{"compound": "ordered Sn₀.₂Si₀.₃Ge₀.₅", "space_group": "No. 8", "method": "HSE06@PBE", "calculated widest gap near the Fermi level [eV]": 0.790, "calculated gap between filled and empty levels [eV]": 0.790}